Formula & Space group & Method & Magnetization M [Bohr magnetons per atom] \\
\hline
ScLi5F8 & P4_332, No. 212 & DFT (r2SCAN) & 0.00 \\
CuLa2O4 & Cmce, No. 64 & DFT (r2SCAN) & 0.00 \\